Y2Cu3Al [P63/mmc] by r2SCAN -> λ_dip (reflectance) 530 nm, dip reflectivity R_dip 56 %
HfZr2RhAu2Al3 [Amm2] by r2SCAN -> λ_dip (reflectance) 520 nm, dip reflectivity R_dip 47 %
TaMo3Ga2C2 [P3m1] by r2SCAN -> λ_dip (reflectance) 530 nm, dip reflectivity R_dip 44 %
ScRuPtGa [F-43m] by r2SCAN -> λ_dip (reflectance) 460 nm, dip reflectivity R_dip 42 %
Ti4ZnSnC2 [P-6m2] by r2SCAN -> λ_dip (reflectance) 440 nm, dip reflectivity R_dip 41 %
Pt2AuB2 [I4/mmm] by r2SCAN -> λ_dip (reflectance) 720 nm, dip reflectivity R_dip 40 %
Sc2OsRh [Fm-3m] by r2SCAN -> λ_dip (reflectance) 550 nm, dip reflectivity R_dip 34 %
La2Pt2Ag3 [C2/m] by r2SCAN -> λ_dip (reflectance) 460 nm, dip reflectivity R_dip 41 %
Nd3Pt2 [R-3] by r2SCAN -> λ_dip (reflectance) 410 nm, dip reflectivity R_dip 37 %
SrYAu [P4/nmm] by r2SCAN -> λ_dip (reflectance) 480 nm, dip reflectivity R_dip 34 %
YPd2Sn [Fm-3m] by r2SCAN -> λ_dip (reflectance) 450 nm, dip reflectivity R_dip 23 %
YScIr2 [Cmmm] by r2SCAN -> λ_dip (reflectance) 440 nm, dip reflectivity R_dip 29 %
CrRuRh2 [I4/mmm] by r2SCAN -> λ_dip (reflectance) 410 nm, dip reflectivity R_dip 66 %
PdBe5 [F-43m] by r2SCAN -> λ_dip (reflectance) 410 nm, dip reflectivity R_dip 39 %
D03 PrMg3 by r2SCAN -> λ_dip (reflectance) 420 nm, dip reflectivity R_dip 45 %
ScAu5Zn4 [P4/mmm] by r2SCAN -> λ_dip (reflectance) 490 nm, dip reflectivity R_dip 57 %